DFT results

Formula; Symmetry; Theory; Result; experiment
ordered Mg0.75Cd0.25; P63/mmc, #194; DFT-PBEsol; "longitudinal elastic wave velocity 4.51 km s⁻¹; transverse sound velocity vt 2.48 km s⁻¹; Debye temperature (ΘD) 297 K"; Debye temperature 290 K (calorimetric, low-temperature limit)
titanite-type CaSi2O5; C2/c, #15; RPBE; "G (polycrystalline average) 76.8 GPa; isotropic modulus of elasticity E 197 GPa; Poisson's ratio (polycrystalline average) 0.282; C11 218 GPa; C12 78.8 GPa; C13 77.4 GPa"; -
Sr2Si5N8; Pmn21; BEEF-vdW; "cell parameter a 5.747 angstrom; unit cell dimension b 6.864 angstrom; unit-cell parameter c 9.398 angstrom"; -
B1 BaSe; -; DFT-PBEsol; "G (polycrystalline average) 22.8 GPa; isotropic modulus of elasticity E 57.6 GPa; Poisson's ratio (polycrystalline average) 0.262; C11 93.6 GPa; C12 13.8 GPa; C13 13.8 GPa"; -
FeB-type TiSi; Pnma, #62; vdW-DF2; average volume per atom 15.6 Å³ per atom; -
antifluorite Li2S; Fm-3m, #225; DFT-HSE06; cell parameter a 5.684 angstrom; a = 5.71 Å (fluorite, X-ray diffraction)
chromite (FeCr2O4); -; optB88-vdW; "G (polycrystalline average) 59.9 GPa; isotropic modulus of elasticity E 162 GPa; Poisson's ratio (polycrystalline average) 0.353; C11 243 GPa; C12 155 GPa; C13 155 GPa"; shear modulus 104.9 GPa (chromite, spinel, single crystal, 298 K), C11 322.5 GPa (chromite, single crystal, 298 K), C12 143.7 GPa (chromite, single crystal, 298 K)
NaI; Fm-3m, #225; PET-MAD, Reuss's bound at 300 K, on a structure that the potential relaxed and DFT didn't; bulk modulus 16 GPa; bulk modulus 14.91 GPa (rocksalt, 298 K, isothermal, from compiled elastic constants)